DFT results

Task: estimate the ωB97M-V/SMD//B3LYP-D4 with no outer waters result for the aqueous [NbO(C6H4O2)(OH)2(H2O)]⁻ ion (distorted octahedral, singlet, ligand bound by 2 phenolic O; ligand, in any protonation state: catecholate).
Answer: intrinsic atomic orbital charge on Nb 1.78 e, intrinsic atomic orbital charge on the catecholate ligand -1.20 e, mean intrinsic atomic orbital charge per hydroxide ligand -0.46 e, intrinsic atomic orbital charge on the oxo ligand -0.76 e, intrinsic atomic orbital charge on the water ligand 0.10 e and intrinsic atomic orbital charge on the most positive H 0.424 e

Q: What does r2SCAN+rVV10 give for the ligand transfer F* + Si(CH3)4 → CH3* + SiF(CH3)3, which hands CH3 to a top Al atom (originally bonded to 3 O and 3 F) on F-terminated α-Al2O3(0001) (15.3 F/nm²) (1.37 nm² supercell) (remark: a surface atom is also pulled from its site; the product has a lower form)?
A: The zero-point correction to the reaction energy (from the separated reactants to the separated products) is -0.04 eV.

Q: What does ωB97X-D3(BJ) give for gaseous borazine⁺ (doublet, cation of: borazine)?
A: The B-H bond length is 1.183 Å, the shortest B-N bond length is 1.390 Å, the longest B-N bond length is 1.520 Å, the shortest N-H bond length is 1.013 Å and the longest N-H bond length is 1.022 Å.

Task: estimate the rev-vdW-DF2 result for Cl adlayer on the Al-terminated Al3Ti(110) surface (supercell area of 1.4 nm²) (remark: not checked against measurements; the surface itself rearranges; at best metastable in rev-vdW-DF2; lies above a mixture of thinner and denser layers in rev-vdW-DF2).
Answer: mean formation energy per adsorbate (7.1 per nm², against Cl2(g)) -2.22 eV

Q: What does r2SCAN+rVV10 give for layered hexagonal phase of AlN with an ytterbium cation fraction of 8.33%, constrained to stay flat (zero stress, one Al44Yb4N48 special quasirandom structure (SQS))?
A: The mean Bader charge of Al is 2.52 e, the mean Bader charge of Yb is 1.90 e and the mean Bader charge of N is -2.47 e.

Q: What does harmonic transition-state theory on RPBE//rev-vdW-DF2 give for the surface reaction RuH(PF2)2_ads → RuH(PF2)_ads + PF2_ads over Ru(0001) (remark: an earlier saddle may be higher)?
A: The log10 of the forward rate constant in s⁻¹ (200 °C) is 7.8, the log10 of the forward rate constant in s⁻¹ (300 °C) is 8.6, the log10 of the forward rate constant in s⁻¹ (400 °C) is 9.1 and the log10 of the backward rate constant in s⁻¹ (300 °C, per site at unit coverages) is 8.0.

Q: What does HSE06 give for Pd_i in AlN (Δμi = 0 for all elements, relative to the elemental phases) (remark: a lower state may be missing; a hybrid suits this metal reservoir poorly; not checked against measurements)?
A: The formation energy with Fermi level in mid gap is 6.44 eV, the most stable charge with Fermi level in mid gap is 0.00 e, the formation energy with Fermi level at valence band top (charge +3) is 3.11 eV, the formation energy with Fermi level at valence band top (charge +2) is 3.33 eV, the formation energy with Fermi level at valence band top (charge +1) is 4.65 eV and the formation energy with Fermi level at valence band top (charge 0) is 6.44 eV.

Q: What does PBE0-D3(BJ)/SMD//B3LYP-D4 with 12 explicit outer waters give for the inner-sphere complexation of [TiCl(H2O)5]²⁺ with Cl⁻ in water to give [TiCl2(H2O)4]⁺ and H2O (remark: the same calculation in ωB97M-V/SMD missed its lab check; the method's mean absolute error on like measurements is 2.2 log units)?
A: The log10 of the binding constant at 25 °C is -0.1.

Task: estimate the PBEsol result for cubic PRh2 (Fm-3m, #225) (remark: not checked against measurements).
Answer: product ρλ of resistivity and mean free path (constant mean free path) 9.52 ×10⁻¹⁶ Ω m²

Task: estimate the HSE06 (relaxed in HSE06) result for H at an interstitial site in low-density amorphous InGaZnO4, ρ = 5.53 g cm⁻³ (168-atom model no. 7, EF = E_CBM, chemical potential from ½H2) (remark: a learned potential made the glass; not checked against measurements).
Answer: formation energy at the most stable site (charge +1) -0.94 eV and formation energy at the most stable site (charge -1, counting only the hydride at -1) 0.07 eV

Task: estimate the rev-vdW-DF2 result for CHNH2* dissociation to CHNH* and H* on the Mo/N termination of β-Mo2N(001) (remark: this method missed its lab check).
Answer: activation barrier from the adsorbed reactant 0.72 eV

Q: What does HISS give for interstitial H near the interface of pseudomorphic Si0.5Ge0.5 on Si(001) (7.4 Å into the Si0.5Ge0.5 from interface 1, bonded to 1 Ge + 1 Si at charge +1, bonded to 1 Si at charge -1, Fermi level at the VBM of Si0.5Ge0.5, against H2 molecules) (remark: one site in one model; not checked against measurements)?
A: The formation energy (charge +1) is 1.20 eV, the formation energy (charge 0) is 2.02 eV and the formation energy (charge -1) is 2.11 eV.

Q: What does HSE06 on r2SCAN geometries give for the nearest metal to an H on metal at interstitial H (charge -1) in amorphous indium gallium zinc oxide with an atomic ratio of In:Ga:Zn = 1:2:1 (remark: such values missed their lab check; a learned potential made the glass; most sites include a lasting rearrangement of the glass; most sites probably have a lower form)?
A: The size of the quadrupole coupling C_Q of ⁶⁷Zn (mean over 8 sites where that is Zn) is 24.2 MHz, the size of the quadrupole coupling C_Q of ⁶⁷Zn (lowest of 8 sites where that is Zn) is 13.0 MHz, the size of the quadrupole coupling C_Q of ⁶⁷Zn (highest of 8 sites where that is Zn) is 37.0 MHz, the scatter (1σ) of the size of the quadrupole coupling C_Q of ⁶⁷Zn (over 8 sites where that is Zn) is 8.0 MHz, the size of the quadrupole coupling C_Q of ⁷¹Ga (mean over 5 sites where that is Ga) is 21.2 MHz and the size of the quadrupole coupling C_Q of ⁷¹Ga (lowest of 5 sites where that is Ga) is 9.4 MHz.

Task: estimate the ωB97M-V//ωB97X-D3(BJ) result for the gas-phase dissociative ionization e⁻ + Se(SiMe3)F → Se(SiMe3) + F⁺ + 2 e⁻ (remark: not checked against measurements).
Answer: thermochemical threshold energy at 0 K 20.75 eV

Q: What does ωB97M-V without VV10//ωB97X-D3(BJ) give for gaseous Te(OMe)2 (name: dimethoxotellurium)?
A: The dipole moment is 0.04 D.

Q: What does LDA on rescaled PBEsol geometries give for the step running along the [1-11] direction on the (110) facet of Si2W (C11b structure, unreconstructed, one layer high, from the vicinal (3 2 -1) surface with terraces 9.8 Å wide, second lowest-energy edge termination in PBEsol at midway chemical potentials, whose least coordinated atom is Si with 5 neighbours, with 1 more Si atom per period than the crystal and its terraces would have) (remark: the same calculation in r2SCAN+rVV10 missed its lab check)?
A: The step formation energy per period (chemical potentials midway between the pure elements' limits) is 520 meV, the step formation energy per length (chemical potentials midway between the pure elements' limits) is 115.5 meV/Å, the step formation energy per period (W-rich, at pure W's chemical potential) is 844 meV and the step formation energy per period (Si-rich, at pure Si's chemical potential) is 196 meV.

Task: estimate the HSE06 result for O interstitial in a TaN(001)/amorphous HfO2/TaN(001) stack (6.6 Å from the outer electrode plane, interface 1, amorphous HfO2 region, 8.0×10¹³ per cm²) (remark: one site in one model; the defect moves or rebonds away from this site).
Answer: number of Bader electrons that the electrode gains from the defect -0.44, length of the O atom's shortest bond, to Hf 2.03 Å and Bader charge of the O atom -1.38 e

Q: What does detailed balance with unit sticking on rev-vdW-DF2 give for SiBr2I2 adsorbed on the Si-terminated TiSi(210) surface (b < c < a) (remark: this method missed its lab check on binding energies; an adsorbate has partly split; some starts fell apart, so it may be short-lived)?
A: The log10 of the desorption rate constant in s⁻¹ (200 °C) is -5.8, the log10 of the desorption rate constant in s⁻¹ (300 °C) is -1.9 and the log10 of the desorption rate constant in s⁻¹ (400 °C) is 0.9.

Task: estimate the transition-state theory on optB88-vdW//r2SCAN+rVV10 result for the reaction Si-H* + Hf(NMe2)4 → Si-NMe2* + HfH(NMe2)3 (Hf(NMe2)4 = tetrakis(dimethylamido)hafnium) at a full inhibitor layer of butylphosphonic acid (bound by BuPO3H2 + H* → PC4H10O3* + H2; 5.1 per nm²) on Si(100)-(2×1) with two H per dimer, one on each dimer atom (surface cell area 1.18 nm², p = 10 Pa) (remark: not checked against measurements; a surface atom is drawn up, over an unknown barrier; from a constrained structure, not a true saddle; other bonds change too; the final products' energy is unknown; with estimated vibrations).
Answer: log10 of the net rate per site in s⁻¹, ignoring competing reactions (150 °C) -60.7, log10 of the net rate per site in s⁻¹, ignoring competing reactions (250 °C) -50.1 and log10 of the net rate per site in s⁻¹, ignoring competing reactions (350 °C) -42.9

Task: estimate the rev-vdW-DF2 result for the elementary step CF4* + * → CF3* + F* on Ir(211) (remark: not checked against measurements).
Answer: reaction energy (each species adsorbed separately) -0.96 eV

Q: What does PBEsol give for LiMgPdSn (F-43m) (r2SCAN structure)?
A: The mean Fermi velocity is 10.0 ×10⁵ m/s.

Task: estimate the harmonic transition-state theory on RPBE//rev-vdW-DF2 result for the elementary step *SiCl2F2 → *SiClF2 + *Cl on the Si/Ti-terminated (131) facet of TiSi2 (C54 structure, a < b < c).
Answer: log10 of the forward rate constant in s⁻¹ (200 °C) 9.1, log10 of the forward rate constant in s⁻¹ (300 °C) 9.7, log10 of the forward rate constant in s⁻¹ (400 °C) 10.1, log10 of the backward rate constant in s⁻¹ (300 °C, per site at unit coverages) -7.4 and log10 of the reaction probability per collision from the gas (300 °C) -7.3

Task: estimate the r2SCAN+rVV10 result for layered hexagonal AlN alloyed with Mg and Ta (16.7% and 8.33% of the cation sublattice, respectively), flat layers imposed (epitaxially strained to the (0001) plane of the wurtzite phase at +3% biaxial strain, single Al36Mg8Ta4N48 SQS) (remark: not checked against measurements).
Answer: energy relative to the wurtzite film 120.7 meV per formula unit

Q: What does harmonic transition-state theory on rev-vdW-DF2 give for the Cu(111) surface reaction between an adsorbed hfac ligand and H2O* that produces H(hfac)* and OH* (Hhfac: hexafluoroacetylacetone (enol), hfac: hexafluoroacetylacetonate) (remark: this method missed its lab check on barriers; a lower minimum lies just before the saddle)?
A: The log10 of the forward rate constant in s⁻¹ (200 °C, per site at unit coverages) is 7.5, the log10 of the forward rate constant in s⁻¹ (300 °C, per site at unit coverages) is 7.9 and the log10 of the forward rate constant in s⁻¹ (400 °C, per site at unit coverages) is 8.2.

Q: What does r2SCAN-D4//ωB97X-D3(BJ) give for the gas-phase ion-pair formation e⁻ + TaF5(NHMe2) → TaF4(NHMe2)⁺ + F⁻ + e⁻ (remark: not checked against measurements)?
A: The thermochemical threshold energy at 0 K is 9.23 eV.

Task: estimate the PBEsol on rescaled r2SCAN geometries result for a free-standing 1.23 nm thick (111) film of CoSi2 (Fm-3m) (12 atomic layers, both faces Si-terminated and cut 0.77 Å above the next Co layer, with 8.2 O atoms/nm² adsorbed in an ordered layer on the top face, 300 K, current along [1-21]) (remark: not checked against measurements).
Answer: ballistic conductance per width (Fermi level shifted by -0.2 eV) 10.1 G₀/nm, ballistic conductance per width (Fermi level shifted by -0.1 eV) 10.4 G₀/nm, ballistic conductance per width (Fermi level shifted by +0.1 eV) 10.2 G₀/nm and ballistic conductance per width (Fermi level shifted by +0.2 eV) 9.04 G₀/nm

Q: What does optB88-vdW//r2SCAN+rVV10 give for the reaction BuPO3H2 → O2P(OH)Bu* + H* (by O-H scission, opening one of the surface's Si-O bonds; BuPO3H2 = butylphosphonic acid) on amorphous SiO2 with 4.1 OH per nm² (1.45 nm² cell) (remark: r2SCAN+rVV10 missed its lab check on barriers; an unconfirmed saddle; one patch of a glass that a learned potential made; the slab has a lower form)?
A: The activation barrier (from the adsorbed state) is 0.41 eV and the transition-state energy (relative to the separated reactants) is -1.33 eV.

Task: estimate the rev-vdW-DF2//r2SCAN+rVV10 result for the removal of one surface atom as SnF4(g) on fluorinated rutile SnO2(110) (4.7 terminal F/nm², 4.7 bridging F/nm²) after replacement of 3.1 O/nm² with 2 F each (1.29 nm² supercell) (remark: not checked against measurements; a rebuilt layer, which a real surface needn't reach; an upper bound; sensitive to the slab's thickness).
Answer: removal energy (at the easiest site found, with any ligands taken from the surface) 0.68 eV

Q: What does harmonic transition-state theory on RPBE//rev-vdW-DF2 give for N(CH3)2_ads + NH3_ads → HN(CH3)2_ads + NH2_ads over Mo(321)?
A: The log10 of the forward rate constant in s⁻¹ (200 °C, per site at unit coverages) is 2.5, the log10 of the forward rate constant in s⁻¹ (300 °C, per site at unit coverages) is 4.1, the log10 of the forward rate constant in s⁻¹ (400 °C, per site at unit coverages) is 5.2 and the log10 of the backward rate constant in s⁻¹ (300 °C, per site at unit coverages) is 3.6.

Q: What does DLPNO-CCSD(T)/CBS//B3LYP-D4 plus ωB97M-V/SMD solvation give for the P–F bond-breaking reaction between [PH(O)2-F]⁻ and OH⁻ in aqueous medium (direct mechanism with no adduct intermediate, 3 additional explicit waters, etchant concentration 1 mol/L) (remark: this method missed its lab check; continuum solvation is poor at so high a charge)?
A: The Gibbs energy barrier at 25 °C (largest rise from the reactants or any minimum reached first) is 90.2 kJ/mol and the log10 of the Eyring rate per bond in s⁻¹ (25 °C, 1 mol/L of etchant) is -3.0.

Q: What does r2SCAN give for N on O's site in amorphous In-Ga-Zn oxide (In:Ga:Zn = 1:3:2) (at an O site originally bonded to Ga at 1.85 Å, Ga at 1.87 Å, Ga at 1.89 Å, Fermi level at the conduction band minimum, against ½N2 and ½O2) (remark: a learned potential made the glass; not checked against measurements, and a related check on crystals missed; one site in one model)?
A: The formation energy (charge +1) is 5.67 eV and the formation energy (charge -1) is 3.32 eV.

Task: estimate the ωB97M-V//ωB97X-D3(BJ) result for gaseous BMe2(NHtBu) (name: (tert-butylamino)dimethylborane).
Answer: change in the cation's energy on relaxing from the neutral's geometry -0.59 eV